Calculated properties

alpha-quartz silicon(IV) oxide in No. 154, Sn_Si-C_Si complex, charge +1, C1 symmetry, local vibrational mode: the highest of 2; HSE06 at r²SCAN's lattice (remark: its lab check passed, but had no case like this); harmonic wavenumber 1578 cm-1
clean RuAl(110) surface, surface Al atom (bonded to 6 Ru and 4 Al, and to Ga of the adsorbate; 0.1 Å below the adsorbate-free surface's top heavy atom) beside intact adsorbed GaEt3, coverage 1.00 per nm²; PBEsol ΔSCF on r²SCAN+rVV10 geometries (remark: its lab check passed, but had no case like this; partly dissociated, with a bond stretched by over 18%; at best metastable, as a reacted form is lower); core-level Al 2p3/2 binding-energy shift (relative to the substrate's own line) 0.21 eV
zinc-blende carborundum, Sr_Si center; HSE06; transition level above valence band (+2/+1) 0.46 eV; transition level below conduction band (+2/+1) 1.77 eV; transition level above valence band (+1/0) 0.89 eV; transition level below conduction band (+1/0) 1.34 eV; transition level above valence band (0/-1) 1.59 eV; transition level below conduction band (0/-1) 0.63 eV
oxygen vacancy in TiN(001)/a-Al2O3/TiN(001) stack with 5.2 extra O atoms per nm², 7.7 Å from the electrode's outer plane at interface 2, in the amorphous Al2O3, at a site bonded to 4 Al, 8.6×10¹³ per cm²; HSE06 (remark: one site in one model; only metastable here); charge state at the electrode's Fermi level 2 e; number of Bader electrons that the electrode gains from the defect 0.73; shortest distance across the vacancy, Al-Al 2.89 Å